Computed values

SG4 predicts that a substitutional Pt impurity at the Si site in hexagonal tungsten disilicide (1-in-18 replacement) has a calculated gap between filled and empty levels of 0.000 eV.

HISS predicts that a neutral Cl antisite on the Br site in a sheet of BrClZr (supercell size: 36 atoms) has a calculated widest gap near the Fermi level of 1.670 eV and a calculated gap between filled and empty levels of 1.670 eV.